Simulation summary

When a complex of one sulfur vacancy and 2 fluorine atoms near the interface of amorphous HfO₂ on single-layer WS₂ (1.5 Å into the monolayer WS2 from interface 1) is calculated with TASK (remark: one site in one model; includes a wider rearrangement of the stack; involves a charge at which the stack's own anions bond to each other; the same calculation in HSE06 missed its lab check), the ε(+2/0) − E_VBM (monolayer WS₂) is 0.01 eV.